Calculated properties

underdense amorphous InGaZnO4 of density 5.53 g/cm³, In atom (bonded to 6 O; to 5 O without the defect; 2.68 Å from the defect) at interstitial H (charge +1; as a hydroxyl; nearest metals In at 2.6 Å, In at 2.6 Å, In at 2.7 Å, Ga at 2.8 Å and Ga at 2.8 Å)
functional: r2SCAN
remark: such values missed their lab check, which had only other elements; a learned potential made the glass; includes a lasting rearrangement of the glass
C_Q(¹¹⁵In): -237 MHz
asymmetry parameter of the nuclear quadrupole interaction: 0.45